First-principles data

| compound | space group | case | functional | E_surf [J/m²] |
|---|---|---|---|---|
| Si2CGe | P3m1 | (11-20) surface, 5.2 Å film | PBE | 0.55 |